1. orthorhombic yttrium orthoaluminate (YAlO$_3$) (space group Imma), +1.5% uniaxial strain along [001], other dimensions held: AM05 hole mass (harmonic mean over directions) 0.967 m_e